- Fe (Fm-3m), (001) surface, 3.4 Å film: r2SCAN (remark: doubtful) surface energy 3.57 J/m²; vs expt.: Fe (Im-3m): mean surface energy = 2 J/m² (rounded value)